First-principles data

| compound | space group | functional | density [g/cc] | Fermi-level density of states [per eV per atom] |
|---|---|---|---|---|
| Pt4ZnGaSi (platinum zinc gallium silicide) | P4/mmm | PBEsol | 15.22 | 0.21 |